{"compound": "Cu2NiCo", "space_group": "P4/mmm", "method": "EAM (force field)", "cell volume per atom [A^3/atom]": 11.4}
{"compound": "AlB2-type YB2", "space_group": "P6/mmm", "method": "DFT (LDA)", "remark": "without LO-TO splitting", "top zone-centre optical mode [cm-1]": 641}